First-principles data

Task: estimate the DFT-r2SCAN result for Mn2FeInN in P4/mmm.
Answer: Fe–N nearest-neighbor distance 1.98 angstrom, Mn–N nearest-neighbor distance 2.02 angstrom and Mn–In nearest-neighbor distance 2.84 angstrom

Q: What does DFT-r2SCAN give for Mg5PdSn in P4/mmm?
A: The Mg–Sn nearest-neighbor distance is 2.90 angstrom, the d_NN(Mg–Mg) is 2.91 angstrom and the Mg–Pd nearest-neighbor distance is 2.91 angstrom.

Task: estimate the r²SCAN+rVV10 result for RbLa2CuSe4 in Cmcm.
Answer: Cu–Se nearest-neighbor distance 2.46 angstrom, La–Se nearest-neighbor distance 2.92 angstrom and Rb–Se nearest-neighbor distance 3.40 angstrom

Q: What does r²SCAN+rVV10 give for C16H8N4O4 in P-1?
A: The H–O nearest-neighbor distance is 1.02 angstrom, the H–N nearest-neighbor distance is 1.06 angstrom, the C–H nearest-neighbor distance is 1.08 angstrom, the C–O nearest-neighbor distance is 1.21 angstrom, the C–N nearest-neighbor distance is 1.32 angstrom and the d_NN(C–C) is 1.38 angstrom.

Q: What does DFT-r2SCAN give for La6InSn2 in P-62m?
A: The La–In nearest-neighbor distance is 3.27 angstrom and the La–Sn nearest-neighbor distance is 3.30 angstrom.

Task: estimate the DFT-r2SCAN result for TlNiMnSe3 in P21/m.
Answer: Ni–Se nearest-neighbor distance 2.35 angstrom, Mn–Se nearest-neighbor distance 2.53 angstrom and Tl–Se nearest-neighbor distance 3.21 angstrom

Q: What does DFT-r2SCAN give for Sc3Fe2Ge4 in P-1?
A: The Fe–Ge nearest-neighbor distance is 2.35 angstrom and the Sc–Ge nearest-neighbor distance is 2.79 angstrom.

Task: estimate the DFT-r2SCAN result for Ti6GaSi in P-6m2.
Answer: d_NN(Ti–Ti) 2.73 angstrom, Ti–Si nearest-neighbor distance 2.77 angstrom and Ti–Ga nearest-neighbor distance 2.78 angstrom

Q: What does r²SCAN+U+rVV10 give for RbCu4Cl7 in Pmn21?
A: The Cu–Cl nearest-neighbor distance is 2.21 angstrom and the Rb–Cl nearest-neighbor distance is 3.40 angstrom.

Task: estimate the r²SCAN+rVV10 result for Li2ScPuTe4 in P2/m.
Answer: Li–Te nearest-neighbor distance 2.95 angstrom, Sc–Te nearest-neighbor distance 2.95 angstrom and Pu–Te nearest-neighbor distance 3.10 angstrom

Task: estimate the DFT-r2SCAN result for Sc4PtCu2Ag in R-3m.
Answer: Sc–Pt nearest-neighbor distance 2.78 angstrom, Sc–Cu nearest-neighbor distance 2.80 angstrom and Sc–Ag nearest-neighbor distance 2.88 angstrom

Task: estimate the r²SCAN+rVV10 result for CsCu2I2Br in P21/m.
Answer: Cu–Br nearest-neighbor distance 2.47 angstrom, Cu–I nearest-neighbor distance 2.59 angstrom and Cs–I nearest-neighbor distance 3.81 angstrom